First-principles data

* NaCuPdBr6 [R3]: r2SCAN+rVV10 volume per atom 25.2 A^3/atom